ωB97M-V/SMD//B3LYP-D4 predicts that the intermediate in the aqueous oxidation of the Si-Si bond of SiH-Si at a corner of a ten-atom cage cut from silicon and capped with H, as on a (111) face (a cluster model of silicon) by H2O2 with F⁻ (3 further explicit waters, etchant at 1 mol/L, its parts already together, multistep oxidation; at this point: with the bond whole) has a Wiberg index of the scissile Si–Si bond to the leaving group of 0.91, a partial charge on the central Si from IAO population analysis of -0.02 e and a charge of the departing Si atom in the intrinsic atomic orbital basis of 0.53 e.
one-shot HSE06 on r2SCAN+rVV10 orbitals and geometries predicts that an M-phase (P21/c) Hf0.5Zr0.5O2 (110) film with 8 layers of metal ions and vacuum on both sides (38 Å² in-plane cell with alternate Hf and Zr layers, 1 O replaced by 1 × 2 Cl at each of the two surfaces) (remark: not checked against measurements; the k-mesh can miss a band edge) has an IP (surface with the higher vacuum level) of 9.11 eV, an ionization energy of the surface with the lower vacuum level of 8.97 eV, an electron affinity referenced to the higher of the slab's two vacuum levels of 4.12 eV, an EEA on the low-vacuum-level side of the slab of 3.97 eV and a calculated energy gap (counting any surface states) of 4.99 eV.
HSE06 on r2SCAN geometries predicts that a Ga atom (bonded to 4 O; 3.79 Å from the defect) at an O vacancy (charge 0; the missing O was bonded to 3 Ga; nearest metals Ga at 1.5 Å, Ga at 1.9 Å, Ga at 2.2 Å, Ga at 3.1 Å and Zn at 3.4 Å) in a-GaZnO (Ga:Zn = 2:1) (remark: such values missed their lab check; a learned potential made the glass; includes a lasting rearrangement of the glass) has a ⁷¹Ga quadrupole coupling C_Q (eQV_zz/h) of 7.7 MHz.
transition-state theory on rev-vdW-DF2//r2SCAN+rVV10 gives the reaction O-Sb(OEt)2* + H2O → O-Sb(OH)(OEt)* + EtOH (co-reactant's ligand exchange; following O-H* + Sb(OEt)3 → O-Sb(OEt)2* + EtOH; the grafted Sb is bonded to one O of the surface) on hydroxylated α-cristobalite SiO2(101) with 4.9 single silanols per nm² (1.63 nm² supercell) (remark: r2SCAN+rVV10 missed its lab check on barriers; the products lie above the transition state) a log10 of the rate coefficient in s⁻¹ for crossing the barrier out of the adsorbed state at 300 °C of 5.7 and a log10 of the rate coefficient in s⁻¹ for crossing the barrier out of the adsorbed state at 400 °C of 6.7.